At the GGA-PBE level, the (11-20) surface of CaHfO2F2 in R3m (7.3 Å film) (remark: doubtful: it includes the strain energy of another functional's geometry) shows a surface energy per unit area of 0.40 J/m^2.
At the GGA-PBE level, a (100) slab of ordered TiSe0.5S0.5 in Imm2 (6.7 Å film) shows a surface energy per unit area of 1.31 J/m^2.
According to GGA-PBE, the (010) surface of Si2N2O in Cmc21 (11.1 Å film) has a surface energy per unit area of 2.00 J/m^2.
At the GGA-PBEsol level, a (111) slab of awaruite (Ni3Fe) (8.1 Å film) shows a surface energy per unit area of 2.39 J/m^2.
At the r2SCAN+SOC level, the (010) surface of BaAg2TiS4 in I222 (3.5 Å film) (remark: doubtful: it includes the strain energy of another functional's geometry) shows a surface energy per unit area of 0.30 J/m^2.
At the PBEsol+D3 level, a (010) slab of ordered Mg0.25Cd0.75S in P21/m (5.7 Å film) (remark: doubtful: it includes the strain energy of another functional's geometry) shows a surface energy per unit area of 1.22 J/m^2.
According to LDA (VWN), a (001) slab of rocksalt titanium nitride (19.1 Å film) (remark: doubtful: it includes the strain energy of another functional's geometry) has a surface energy per unit area of 1.79 J/m^2.
At the Buckingham (force field) level, a (010) slab of α-PbO2-type titanium dioxide (11.2 Å film) shows a surface energy per unit area of 1.84 J/m^2. When TiO2 (rutile, P42/mnm) is measured, the mean surface energy is 2.2 J/m² (surface enthalpy).
According to GGA-PBE, a (111) slab of bcc iron (12.1 Å film) (remark: doubtful: it includes the strain energy of another functional's geometry) has a surface energy per unit area of 2.78 J/m^2. As measured, Fe (Im-3m) has a mean surface energy of 2.17 J/m².
At the GGA-PBEsol level, a (010) slab of Cd2Zn2Se3Te in Cm (4.2 Å film) shows a surface energy per unit area of 0.23 J/m^2.
At the GGA-PBEsol level, a (110) slab of rocksalt gadolinium monosulfide (9.8 Å film) (remark: not the ground state) shows a surface energy per unit area of 1.25 J/m^2.
According to GGA-PBE, a (11-20) slab of Mg2CdZnO4 in R3m (7.8 Å film) has a surface energy per unit area of 1.27 J/m^2.
At the r²SCAN level, the (100) surface of Si3C in Pmn21 (5.0 Å film) (remark: doubtful: it includes the strain energy of another functional's geometry) shows a surface energy per unit area of 1.45 J/m^2.
According to r2SCAN+D3(BJ), a (001) slab of B1 cesium chloride (3.4 Å film) has a surface energy per unit area of 0.15 J/m^2.
According to SevenNet-l3i5 (machine-learned potential), the (001) surface of θ-Al2O3 in C2/m (11.0 Å film) has a surface energy per unit area of 1.39 J/m^2. Experiment gives Al2O3 (phase not stated) a mean surface energy of 0.905 J/m² (face).
At the r²SCAN level, the (100) surface of VNbO4 in Imm2 (7.9 Å film) (remark: doubtful: it includes the strain energy of another functional's geometry) shows a surface energy per unit area of 0.58 J/m^2.
At the LDA level, a (010) slab of polar orthorhombic zirconium dioxide (5.1 Å film) (remark: doubtful: it includes the strain energy of another functional's geometry) shows a surface energy per unit area of 1.92 J/m^2. In experiments on ZrO2 (monoclinic, P21/c), the mean surface energy is 1.9 J/m² (surface enthalpy, derived from calorimetric data).
According to r²SCAN, a (100) slab of PtPdSi in I-4m2 (10.1 Å film) (remark: doubtful: it includes the strain energy of another functional's geometry) has a surface energy per unit area of 1.35 J/m^2.
At the PET-OMAD-S (machine-learned potential) level, a (100) slab of HfMoSi in Pnma (6.9 Å film) shows a surface energy per unit area of 3.00 J/m^2.
At the EAM (force field) level, a (0001) slab of Ta2MoCo9 in R-3m (6.1 Å film) shows a surface energy per unit area of 2.22 J/m^2.
According to GGA-PBEsol, the (11-20) surface of Mg5S4Te in R-3m (5.7 Å film) has a surface energy per unit area of 0.94 J/m^2.
At the PET-MAD-S 1.6 (machine-learned potential) level, a (010) slab of AgInBi in Imm2 (4.2 Å film) shows a surface energy per unit area of 0.32 J/m^2.
At the GGA-PBE level, a (110) slab of MnNiO2 in P4/mmm (6.5 Å film) (remark: not the ground state; doubtful) shows a surface energy per unit area of 0.43 J/m^2.
At the PET-OMAD-S (machine-learned potential) level, a (100) slab of TiTaSi4 in C2/m (13.6 Å film) shows a surface energy per unit area of 1.45 J/m^2.
At the AM05 level, a (010) slab of ordered Hf0.5Ti0.5Si2 in Amm2 (3.6 Å film) (remark: doubtful: it includes the strain energy of another functional's geometry) shows a surface energy per unit area of 2.35 J/m^2.
At the r²SCAN level, the (001) surface of orthorhombic CaCl2 in Pnnm (10.3 Å film) shows a surface energy per unit area of 0.47 J/m^2.
According to BLYP+D3, the (11-20) surface of GaAl3Sb4 in R3m (6.5 Å film) (remark: doubtful: it includes the strain energy of another functional's geometry) has a surface energy per unit area of 0.73 J/m^2.
At the r²SCAN level, a (010) slab of CsNC in Amm2 (8.6 Å film) shows a surface energy per unit area of 0.16 J/m^2.
According to EAM (force field), a (100) slab of NiAl2 in C2/m (18.9 Å film) has a surface energy per unit area of 1.61 J/m^2.
At the WC level, a (010) slab of In3PAsSb in Cm (4.4 Å film) (remark: doubtful: it includes the strain energy of another functional's geometry) shows a surface energy per unit area of 0.46 J/m^2.
At the GGA-PBEsol level, the (11-20) surface of SrCuSb in P63/mmc (6.7 Å film) shows a surface energy per unit area of 0.92 J/m^2.
At the PET-MAD-S 1.6 (machine-learned potential) level, the (100) surface of Zr2Zn in I4/mmm (6.6 Å film) shows a surface energy per unit area of 1.87 J/m^2.